{"formula": "hydrogen interstitial (H_i) in amorphous In-Ge oxide with In:Ge = 5:1", "case": "mean over 3 sites with 1 In around the site", "xc": "HSE06", "remark": "a learned potential made the glass; not checked against measurements; in r2SCAN it would probably ionise first at some sites", "lowest single-hop barrier (charge -1, H moves among the metals) [eV]": 0.88}
{"formula": "missing oxygen atom in amorphous In-Si oxide with an In-to-Si atomic ratio of 14:1", "case": "mean over sites", "xc": "HISS", "remark": "a learned potential made the glass; not checked against measurements", "lowest single-hop barrier (charge +2, the vacancy moves) [eV]": 0.53}
{"formula": "Cl_i defect in amorphous In-Ga-Zn oxide, cation ratio In:Ga:Zn = 3:2:1", "case": "mean over sites", "xc": "HSE06 (relaxed in HSE06)", "remark": "a learned potential made the glass; not checked against measurements; a lower hop is often missed; one hop doesn't show how mobile it is", "lowest single-hop barrier (charge -1, Cl moves to another place) [eV]": 1.32}
{"formula": "Cl_i defect in amorphous In-Ga-Zn oxide, cation ratio In:Ga:Zn = 5:1:3", "case": "mean over sites", "xc": "HSE06 (relaxed in HSE06)", "remark": "a learned potential made the glass; not checked against measurements; a lower hop is often missed; one hop doesn't show how mobile it is", "lowest single-hop barrier (charge -1, Cl moves to another place) [eV]": 1.63}
{"formula": "Cl on O's site in amorphous In-Ga-Zn oxide (In:Ga:Zn = 1:4:1)", "case": "mean over sites", "xc": "r²SCAN", "remark": "a learned potential made the glass; not checked against measurements; a lower hop is often missed; one hop doesn't show how mobile it is", "lowest single-hop barrier (charge +1, Cl moves to another place) [eV]": 1.75}
{"formula": "H_i defect in amorphous In-Si-Zn oxide, cation ratio In:Si:Zn = 3:1:2", "case": "mean over sites", "xc": "HISS", "remark": "a learned potential made the glass; not checked against measurements; in r2SCAN it would probably ionise first at some sites", "lowest single-hop barrier (charge -1, H moves among the metals) [eV]": 0.92}
{"formula": "Cl on O's site in amorphous In-Zn oxide (In:Zn = 2:1)", "case": "mean over sites", "xc": "r²SCAN", "remark": "a learned potential made the glass; not checked against measurements; only 4 of 8 sites gave a value; a lower hop is often missed; one hop doesn't show how mobile it is; the sites that gave a value needn't be typical", "lowest single-hop barrier (charge +1, Cl moves to another place) [eV]": 1.55}
{"formula": "Cl occupying the oxygen site in a-InGaZnO₄", "case": "mean over sites", "xc": "r²SCAN", "remark": "a learned potential made the glass; not checked against measurements; a lower hop is often missed; one hop doesn't show how mobile it is", "lowest single-hop barrier (charge +1, Cl moves to another place) [eV]": 1.78}
{"formula": "fluorine interstitial (F_i) in amorphous In-Zn oxide with In:Zn = 1:5", "case": "mean over sites", "xc": "HSE06", "remark": "a learned potential made the glass; not checked against measurements; a lower hop is often missed; one hop doesn't show how mobile it is", "lowest single-hop barrier (charge -1, F moves to another place) [eV]": 0.97}
{"formula": "missing oxygen atom in amorphous In-Sn oxide with an In-to-Sn atomic ratio of 5:1", "case": "mean over sites", "xc": "HSE06 (relaxed in HSE06)", "remark": "a learned potential made the glass; not checked against measurements", "lowest single-hop barrier (charge +2, the vacancy moves) [eV]": 0.71}
{"formula": "single N₂ molecule in an interstitial position in amorphous 5:1 In-Zn oxide", "case": "mean over sites beside voids", "xc": "HSE06", "remark": "a learned potential made the glass; not checked against measurements; a lower hop is often missed; one hop doesn't show how mobile it is", "lowest single-hop barrier (charge 0, N2 moves to another place) [eV]": 1.76}
{"formula": "O_i defect in amorphous In-Ga-Zn oxide, cation ratio In:Ga:Zn = 1:1:4", "case": "mean over sites", "xc": "r²SCAN", "remark": "a learned potential made the glass; not checked against measurements; it may sooner change its charge at some sites; a lower hop is often missed", "lowest single-hop barrier (charge -2, the spare oxide ion moves on) [eV]": 0.70}
{"formula": "O vacancy in amorphous In-Ga-Sn-Zn oxide (In:Ga:Sn:Zn = 2:1:1:2)", "case": "mean over sites", "xc": "HISS", "remark": "a learned potential made the glass; not checked against measurements", "lowest single-hop barrier (charge +2, the vacancy moves) [eV]": 0.59}
{"formula": "one H substituting for O in amorphous In-W-Zn oxide (In:W:Zn = 3:1:2)", "case": "mean over sites", "xc": "r²SCAN", "remark": "a learned potential made the glass; not checked against measurements", "lowest single-hop barrier (charge +1, from H on metal to a hydroxyl) [eV]": 1.02, "lowest single-hop barrier (charge +1, H moves among the metals) [eV]": 1.26}